crystal; symmetry; system; method; remark; substitution energy E_sub [eV]
TaMoS2Te2; P-6m2; Sb substituting for Ta, 1 in 4; PBE+D3(BJ); -; 1.67
Mg2TiGeO6; R3; F-for-O substitution (site 2 of 2), 1 in 24; SevenNet-0 (machine-learned potential); -; -0.22
SnSi; F-43m; Ge substituting for Sn, 1 in 16; DFT-PBEsol; -; -0.07
Ba2SnO4; I4/mmm; Ga-for-Sn substitution, 1 in 5; DFT-PBE; -; 1.56
Ba2NbTiO6; P4/mmm; Ta-for-Ti substitution, 1 in 4; DFT-PBEsol; -; 0.96
WMo3S4Te4; P3m1; Fe-for-Mo substitution (site 1 of 3), 1 in 9; r2SCAN+rVV10; -; 2.43
Ta2NbC3; P-3m1; vanadium-for-Nb substitution, 1 in 4; DFT-PBE; -; 0.54
Hg3Zn3S5Se; P3m1; Ga-for-Zn substitution (site 3 of 3), 1 in 9; SevenNet-l3i5 (machine-learned potential); -; 0.39
rock-salt AlN; -; C-for-N substitution, 1 in 16; DFT-PBEsol; -; 4.63
calcite-type ScBO3; R-3c; Ge-for-B substitution, 1 in 8; DFT-PBE; -; 4.69
NbMoN2; Pmm2; Ta-for-Nb substitution, 1 in 8; DFT-r2SCAN; -; 0.02
In2AsP; P3m1; Zn-for-In substitution (next to 1 As and 3 P), 1 in 18; DFT-PBEsol; -; 0.51
Pt; -; substitutional Au, 1 in 27; DFT-PBE; -; 0.32
NbMoS2Se2; P3m1; Cl-for-Se substitution (next to 3 Mo), 1 in 8; PET-OMat-S (machine-learned potential); doubtful: it includes the strain energy of another functional's geometry; 0.31
In2AlGaSb3As; P1; Hg-for-In substitution (next to 1 As and 3 Sb), 1 in 8; DFT-PBEsol; -; 0.68
RbLiO; P63/mmc; Ni substituting for Li, 1 in 8; DFT (LDA); -; 2.79